Simulation summary

According to r2SCAN meta-GGA, Ge at the Σ7 (321)[-111] symmetric tilt grain boundary in bcc Mo (one solute atom per 0.93 nm²) (remark: not checked against measurements) has a free-surface segregation energy from a substitutional site in bulk Mo (negative if bound) (solute at its most stable site on either fracture surface) of -2.11 eV.